Simulation summary

Formula, Space group, Method, Remark, net magnetization [μ_B/atom]
Pr₂MgSn₄, "Pnma, #62", DFT (PBEsol), 4f moments left out, 0.0
Cu₂AuVSe₄, "P4̄2c, #112", DFT (r2SCAN), -, 0.0
Hf₂CCl₂, "P3̄m1, #164", r2SCAN+D4, -, 0.0
RbHg₄, "I4/mmm, #139", DFT (r2SCAN), -, 0.0
Dy₂Ni₂Sb, "P4/mbm, #127", DFT (r2SCAN), 4f moments left out, 0.0
Zr3C2Cl2, P-3m1, DFT (PBEsol), -, 0.0
SrCa₂LaIr, "Cmcm, #63", DFT (r2SCAN), -, 0.0
Mg₃Al₂N₄, "C2/c, #15", r2SCAN+rVV10, -, 0.0
TiNb₂, "P3̄m1, #164", r2SCAN+D4, -, 0.0
Sc₈Co₇Rh, "Pm3̄m, #221", DFT (LDA), -, 0.0
CsCdP₇, "R3, #146", r2SCANh, -, 0.0
DyMgSn, "I4/mmm, #139", DFT (r2SCAN), 4f moments left out, 0.0
Be₂NiSiSe₄, "I4̄, #82", DFT (r2SCAN), -, 0.0
Ti₆PtPb, "F4₁32, #210", DFT (r2SCAN), -, 0.0
Tl₂Ti₂O₇, "P4₃2₁2, #96", DFT (r2SCAN), -, 0.0
KSbTe, P21/m, r2SCAN+rVV10, -, 0.0
NaBa₃Pd₃Si₂₀, "Pm3̄n, #223", DFT (r2SCAN), -, 0.0
KCaCrO₄F, "Pna2₁, #33", DFT (r2SCAN), -, 0.0
PbGeTeSe, "R3m, #160", r2SCAN+rVV10, -, 0.0
Na8CaPdSc4O12, P-1, r2SCAN+rVV10, -, 0.0
CaRe₄BeB₃, "P2, #3", DFT (r2SCAN), -, 0.0
CaLaAgSeS2, Imm2, DFT (r2SCAN), -, 0.0
chalcopyrite BeCN₂, "I4̄2d, #122", r2SCAN+rVV10, -, 0.0
orthorhombic LuCrO₃, -, r2SCAN+U, -, 0.0